optB88-vdW on rev-vdW-DF2 geometries run on bare Al(111) surface, ordered monolayer of the phosphonic acid C6H6F9O3P (R-PO(OH)2 → RPO3H* + ½ H2, R = 1H,1H,2H,2H-perfluorohexyl) (remark: this kind of calculation missed its lab check) finished: packing density with the lowest energy per molecule (out of 2.42, 2.9 and 3.63) = 3.63 molecules/nm²
rev-vdW-DF2 run on bare RuAl(110) surface, ordered monolayer of the carboxylic acid C12H24O3 (R-COOH → RCOO* + ½ H2, R = 11-hydroxyundecyl) (remark: this kind of calculation missed its lab check; r2SCAN+rVV10's magnetism here may be an artefact) finished: packing density with the lowest energy per molecule (out of 3.19, 3.99 and 5.32) = 5.32 molecules/nm²
rev-vdW-DF2 run on bare RuO₂(110) surface, ordered monolayer of the amine C8H19N (R-NH2 → RNH2*, R = octyl) (remark: this kind of calculation missed its lab check; r2SCAN+rVV10's magnetism here may be an artefact; at one density or more, without spin, though the layer may be magnetic) finished: packing density with the lowest energy per molecule (out of 2.55, 3.4 and 5.1) = 2.55 molecules/nm²
optB88-vdW on rev-vdW-DF2 geometries run on bare Pt(111) surface, ordered monolayer of the phosphonic acid C2H7O3P (R-PO(OH)2 → RPO3H* + ½ H2, R = ethyl) (remark: this kind of calculation missed its lab check; at one density or more, includes a rearrangement of the surface) finished: packing density with the lowest energy per molecule (out of 3.75, 4.28 and 5) = 3.75 molecules/nm²
BEEF-vdW on rev-vdW-DF2 geometries run on bare monoclinic HfO2(001), ordered monolayer of the carboxylic acid C12H22O2 (R-COOH → RCOO* + H*, R = undec-10-enyl, H* on a surface anion) (remark: this kind of calculation missed its lab check; at one density or more, includes a rearrangement of the surface) finished: packing density with the lowest energy per molecule (out of 2.53 and 3.79) = 2.53 molecules/nm²
rev-vdW-DF2 run on clean rutile TiO₂(110), ordered monolayer of the carboxylic acid C12H22O2 (R-COOH → RCOO* + H*, R = undec-10-enyl, H* on a surface anion) (remark: this kind of calculation missed its lab check; sensitive to the slab's thickness; at one density or more, not every molecule is bonded to the surface; at one density or more, protons moved, so the layer isn't quite the equation's product) finished: packing density with the lowest energy per molecule (out of 2.61, 3.49 and 5.23) = 2.61 molecules/nm²
BEEF-vdW on rev-vdW-DF2 geometries run on clean wurtzite ZnO(10-10), ordered monolayer of the amine C12H27N (R-NH2 → RNH2*, R = dodecyl) (remark: this kind of calculation missed its lab check) finished: packing density with the lowest energy per molecule (out of 2.98, 3.98 and 4.47) = 2.98 molecules/nm²
BEEF-vdW on rev-vdW-DF2 geometries run on bare Ru(0001) surface, ordered monolayer of the amine C10H6F17N (R-NH2 → RNH2*, R = 1H,1H,2H,2H-perfluorodecyl) (remark: this kind of calculation missed its lab check) finished: packing density with the lowest energy per molecule (out of 2.27, 2.65 and 3.17) = 2.65 molecules/nm²
optB88-vdW on rev-vdW-DF2 geometries run on bare Rh(111) surface, ordered monolayer of the phosphonic acid C7H9O3P (R-PO(OH)2 → RPO3H* + ½ H2, R = benzyl) (remark: this kind of calculation missed its lab check) finished: packing density with the lowest energy per molecule (out of 3.22, 4.02 and 4.6) = 3.22 molecules/nm²
rev-vdW-DF2 run on pristine (010) surface of β-Ga₂O₃, ordered monolayer of the alcohol C12H26O (R-OH → RO* + H*, R = dodecyl, H* on a surface anion) (remark: this kind of calculation missed its lab check; at one density or more, includes a rearrangement of the surface) finished: packing density with the lowest energy per molecule (out of 1.46, 2.91 and 4.37) = 1.46 molecules/nm²
optB88-vdW on rev-vdW-DF2 geometries run on bare GaN(10-10), ordered monolayer of the carboxylic acid C9H18O2 (R-COOH → RCOO* + H*, R = octyl, H* on a surface anion) (remark: this kind of calculation missed its lab check) finished: packing density with the lowest energy per molecule (out of 2.43, 3.04 and 4.06) = 3.04 molecules/nm²
BEEF-vdW on rev-vdW-DF2 geometries run on bare NiAl(110) surface, ordered monolayer of the phosphonic acid C11H26NO3P (R-PO(OH)2 → RPO3H* + ½ H2, R = 11-aminoundecyl) (remark: this kind of calculation missed its lab check) finished: packing density with the lowest energy per molecule (out of 3.46 and 4.33) = 4.33 molecules/nm²
optB88-vdW on rev-vdW-DF2 geometries run on bare Co(0001) surface, ordered monolayer of the thiol C12H26S (R-SH → RS* + ½ H2, R = dodecyl) (remark: this kind of calculation missed its lab check) finished: packing density with the lowest energy per molecule (out of 3.81, 4.76 and 5.44) = 5.44 molecules/nm²
r2SCAN+rVV10 on rev-vdW-DF2 geometries run on Al₂O₃(1-102) (α phase, clean surface), ordered monolayer of the amine C12H27N (R-NH2 → RNH2*, R = dodecyl) (remark: this kind of calculation missed its lab check) finished: packing density with the lowest energy per molecule (out of 2.74 and 4.11) = 4.11 molecules/nm²
r2SCAN+rVV10 on rev-vdW-DF2 geometries run on bare Pd(111) surface, ordered monolayer of the carboxylic acid C7H6O2 (R-COOH → RCOO* + ½ H2, R = phenyl) (remark: this kind of calculation missed its lab check; r2SCAN+rVV10's magnetism here may be an artefact; at one density or more, without spin, though the layer may be magnetic) finished: packing density with the lowest energy per molecule (out of 3.81, 4.36 and 5.09) = 5.09 molecules/nm²
r2SCAN+rVV10 on rev-vdW-DF2 geometries run on bare Re(0001) surface, ordered monolayer of the amine C18H39N (R-NH2 → RNH2*, R = octadecyl) (remark: this kind of calculation missed its lab check) finished: packing density with the lowest energy per molecule (out of 3.81, 4.36 and 5.08) = 3.81 molecules/nm²